Computed values

crystal, space group, system, method, remark, result
MnAl4, I4/m, -, DFT (PBEsol), -, "near-Fermi-level density of states (DOS, window half-width ≈ 0.2 eV) 0.516 states/eV per atom; near-EF spin polarization -28.36 %; largest atomic spin magnetic moment 1.439 Bohr magnetons"
BaNiCu2, R-3m, "(11-20) slab, film 8.3 angstroms in thickness", DFT (r2SCAN), -, avg. NN distance rNN 2.528 Å; slab thickness between the outermost nuclei 7.088 Å; separation of the closest pair of atoms 2.347 Å
CdCN2, R-3m, "Ge substituting for Cd, 1 in 16", N12-SX, -, calculated width of the largest electronic gap close to EF 3.526 eV; calculated ε(lowest unoccupied) − ε(highest occupied) 3.526 eV
Sc4Pt2AgZn, R-3m, -, DFT (r2SCAN), -, "near-Fermi-level density of states (DOS, window half-width ≈ 0.4 eV) 0.597 states/eV per atom"
Ga2PbBr6, R3, "neutral Cu interstitial, 36-atom cell, from the pure elements", r2SCAN-L, doubtful: it includes the strain energy of another functional's geometry, E_f 2.33 eV
PtNi2CuAl2, P4mm, "(110) slab, film 4.1 angstroms in thickness", WC, -, electron work function 4.87 eV
SrS2O, Aea2, -, DFT (PBEsol), -, average volume per atom 22.4 Å³ per atom
V2CoNi3, C2, -, DFT (r2SCAN), -, "near-Fermi-level density of states (DOS, window half-width ≈ 0.4 eV) 0.989 states/eV per atom; enthalpy of mixing ΔH_mix from the Immm end members VNi2 and VCo2 33.57 meV/atom"
Sr3Pt4Al4, I-42m, "Zn replacing Al (ZnAl), 1/12 substitution", AM05, -, "near-Fermi-level density of states (DOS, window half-width ≈ 0.4 eV) 0.438 states/eV per atom"
B2 ScZn, Pm-3m, "(110) surface, 4.7 Å film", DFT (LDA), doubtful: it includes the strain energy of another functional's geometry, specific surface energy 1.73 J/m2
Al2BiSbO8, Cmmm, "(010) surface, 9.8 Å film", DFT (PBEsol), -, calculated minimum direct band gap 0.683 eV
GaNbO4, P2/c, "(001) slab, film 9.9 angstroms in thickness", HISS+SOC, doubtful: it includes the strain energy of another functional's geometry, specific surface energy 1.42 J/m2
Cu5GaAl2, I4/mmm, -, PET-OMAD-S (machine-learned potential), -, elastic modulus C11 195.3 GPa; elastic modulus C12 50.00 GPa; elastic modulus C13 115.3 GPa; elastic modulus C33 165.3 GPa; elastic modulus C44 82.42 GPa
TiMo3S5Se3, Cm, "neutral Se-on-S antisite defect (SeS) (site 2 of 5), 24-atom simulation cell, with respect to the elemental phases", HSE06+D3(BJ), doubtful: it includes the strain energy of another functional's geometry, E_f 0.34 eV
La2Si2O7, C2/m, "N replacing O (NO) (site 1 of 3), 1/21 substitution", DFT (r2SCAN), -, unit-cell parameter a 7.223 Å; b lattice parameter 9.583 Å; length of lattice vector c 4.586 Å; mean shortest interatomic distance from the doping site 1.713 Å; change in average atomic volume -4.553 %
ordered Ge0.5Si3.5C, R3m, "neutral vacancy on the C sublattice (VC) (next to 3 Ge and 1 Si), calculated in a cell of 30 atoms", hybrid DFT (HSE06), -, "near-Fermi-level density of states (DOS, window half-width ≈ 0.4 eV) 0.104 states/eV per atom"
In2Ga2SSe3, P3m1, "Zn replacing In (ZnIn) (next to 1 In and 3 S), 1/8 substitution", rev-vdW-DF2, doubtful, ΔE_sub 0.36 eV
InGa2AlSb4, P-42m, "neutral Al interstitial, 32-atom cell, from the pure elements", DFT (PBEsol), -, E_f 1.88 eV
B20 NiSi, -, "Ir replacing Si (IrSi), 1/16 substitution", PET-MAD-S 1.6 (machine-learned potential), -, ΔE_sub -1.74 eV
CaFeO2Br, C2/m, -, DFT (r2SCAN), -, average volume per atom 17.3 Å³ per atom
Na2ZnGeO4, Pc, "neutral vacancy on the Na sublattice (VNa) (site 2 of 2), calculated in a cell of 32 atoms", hybrid DFT (HSE06), -, calculated width of the largest electronic gap close to EF 4.114 eV; calculated ε(lowest unoccupied) − ε(highest occupied) 0.241 eV; total spin moment per cell 1 Bohr magnetons; largest atomic spin magnetic moment 0.213 Bohr magnetons
Zr2CN, P3m1, "neutral vacancy on the Zr sublattice (VZr) (site 3 of 6), calculated in a cell of 36 atoms", MS-B86bl, -, "near-Fermi-level density of states (DOS, window half-width ≈ 0.4 eV) 0.218 states/eV per atom"
ZrMn6AlSn5, P-6m2, "neutral Zr-on-Sn antisite defect (ZrSn) (site 1 of 4), 39-atom simulation cell, with respect to the elemental phases", DFT (LDA), doubtful: it includes the strain energy of another functional's geometry, E_f -0.09 eV
GeAsSe, -, 2D sheet, DFT (r2SCAN), -, unit-cell parameter a 3.853 Å; b lattice parameter 6.928 Å; z_max − z_min of the atomic positions 3.457 Å